crystal	symmetry	case	functional	result
rhombohedral HgGa4P4Se	R3m, #160	N at the Se position (N_Se), in the growth regime where the defect forms most readily	r2SCAN with HSE06 band edges	E_f(q = +1, EF = E_VBM) 3.70 eV; E_f(q = 0, EF = E_VBM) 3.26 eV; E_f(q = -1, EF = E_VBM) 3.31 eV
hexagonal CaCuP	P6_3/mmc, #194	H in an interstitial position (H_i), in the growth regime where the defect forms most readily	r2SCAN with HSE06 band edges	E_f(q = 0, EF = E_VBM) 0.92 eV; E_f(q = -1, EF = E_VBM) 0.93 eV
monoclinic Cu2GeS3	Cc	interstitial H, in the growth that favours it most	r2SCAN with HSE06 band edges	E_f(q = +1, EF = E_VBM) 1.04 eV; E_f(q = 0, EF = E_VBM) 2.14 eV; E_f(q = -1, EF = E_VBM) 2.61 eV
dolomite CaMg(CO3)2	R-3, #148	Cl at the O position (Cl_O), in the growth regime where the defect forms most readily	r2SCAN with HSE06 band edges	E_f(q = +1, EF = E_VBM) -0.35 eV; E_f(q = 0, EF = E_VBM) 3.93 eV; E_f(q = -1, EF = E_VBM) 8.51 eV